Simulation summary

## TiN (titanium(III) nitride), substitutional nickel on the titanium site (NiTi)
GGA-PBEsol results
remark: it may have changed its form; not checked against measurements
formation energy relative to the unstrained crystal at +2% biaxial strain in the (001) plane: -123 meV

## monoclinic zirconium(IV) oxide [No. 14], substitutional lithium on the zirconium site (LiZr), in its lowest form at each charge
HSE06 hybrid DFT results
remark: a charge isn't stable at this strain; not checked against measurements
strain-induced shift in formation energy under +2% in-plane biaxial strain on (001), q = -1, EF = E_VBM: -103 meV

## α-quartz SiO2 [P3221], As on Si's site next to interstitial H, in its lowest form at each charge
HSE06 hybrid DFT results
remark: the pair may not be bound; it may have changed its form; not checked against measurements
strain-induced shift in formation energy under +2% in-plane biaxial strain on (001), q = -2, EF = E_VBM: -272 meV

## ferroelectric orthorhombic hafnium(IV) oxide, substitutional fluorine on the oxygen site next to substitutional fluorine on the oxygen site (FO–FO), in its lowest form at each charge
HSE06 hybrid DFT results
remark: it may have changed its form; not checked against measurements
formation energy at +2% (001) biaxial strain relative to the unstrained crystal, q = 0: -98 meV

## wurtzite ZnO [P63mc], Hf on Zn's site, in its lowest form at each charge
HSE06 hybrid DFT results
remark: it may have changed its form; not checked against measurements
strain-induced shift in formation energy under +2% in-plane biaxial strain on (001), q = +2, EF = E_VBM: -506 meV

## 4H-carborundum [No. 186], substitutional nickel on the silicon site (NiSi), in its lowest form at each charge
HSE06 hybrid DFT results
remark: it may have changed its form; not checked against measurements
formation energy at +2% (001) biaxial strain relative to the unstrained crystal, q = 0: -142 meV

## anatase titanium(IV) oxide [No. 141], substitutional nitrogen on the oxygen site next to substitutional aluminum on the titanium site (NO–AlTi), in its lowest form at each charge
HSE06 hybrid DFT results
remark: an unsure charge correction; the supercell may bias an open shell's anisotropy; a charge isn't stable at this strain; not checked against measurements
strain-induced shift in formation energy under +2% in-plane biaxial strain on (001), q = +1, EF = E_VBM: -44 meV

## B20 cobalt monosilicide, substitutional nitrogen on the silicon site (NSi)
GGA-PBEsol results
remark: it may have changed its form; not checked against measurements
formation energy relative to the unstrained crystal at +2% biaxial strain in the (001) plane: -88 meV